The (10-12) facet of ScW2Re2C4 [P63mc, hexagonal] was studied in r2SCAN, where its E_surf equals 2.7 J/m^2.